DFT results

formula; space group; system; theory; remark; result
Sr-Ti co-doped h-BN-like AlN (25% Sr, 25% Ti of cation sites), constrained to be planar; -; fully relaxed Al24Sr12Ti12N48 supercell, one special quasi-random structure; HSE06 on r2SCAN+rVV10 geometries; this method missed its lab check; theoretical band-gap energy (counting any defect levels) 1.62 eV
orthorhombic NiSi; Pnma; additional atom of chlorine, in a Si site, the original Si pushed off it; r2SCAN + defect scattering theory; "not checked against measurements; less reliable, as a host atom has left its site; another form has nearly the same energy"; "direction-averaged residual resistivity per atomic percent in the dilute limit 52.0 μΩ cm per at.%; specific residual resistivity along the a axis (dilute limit) 43.2 μΩ cm per at.%; b-axis residual resistivity per atomic percent in the dilute limit 53.5 μΩ cm per at.%; c-axis residual resistivity per atomic percent in the dilute limit 59.2 μΩ cm per at.%"
SiC; F-43m; in compression along [110], other stresses relaxed; r²SCAN; -; lateral strain ε_lat normal to the plane containing the load axis and [001] at 12% longitudinal compressive strain -0.8 %
elementary step SiH2I2* → SiH2I* + I* on the Pt-precovered (17.7 per nm²) Si-terminated PtSi(011) surface, axes b < a < c; -; supercell area of 1.58 nm²; harmonic transition-state theory on RPBE//rev-vdW-DF2; "the saddle is mainly another motion than the bond's breaking; further bonds break past the saddle"; log10 of the reactive sticking coefficient at 300 °C -6.0
TaB2; P6/mmm; Ru on Ta's site; r²SCAN; -; "Bader charge on Ru 0.00 e; Ru site moment, m(Ru) 0 μ_B; Ω_rel 1.7 Å3; minimum Ru-B distance 2.15 Å"
the reaction N2H4* → NH2NH* + H* on Ir(211) precovered with 1.6 (EtCp) per nm²; -; 1.82 nm² cell; rev-vdW-DF2; "this method missed its lab check on clean surfaces' barriers; the clean surface's cell may differ in width"; transition-state energy relative to that on the clean surface, both referenced to the gas phase 0.35 eV
wurtzite GaN; -; defect pair of a phosphorus-for-nitrogen substitution and an interstitial beryllium atom, charge +2, Cs symmetry, local vibrational mode: the highest of 6; HSE06 at r2SCAN's lattice; -; harmonic frequency 804 cm^-1
2H-MoS2; P63/mmc; defect pair of a selenium-for-sulfur substitution and an interstitial hydrogen atom, 2H polytype, at the measured lattice, charge +1, C3v symmetry, local vibrational mode: the highest of 2, mainly a stretch of S-H; HSE06; -; harmonic frequency 2500 cm^-1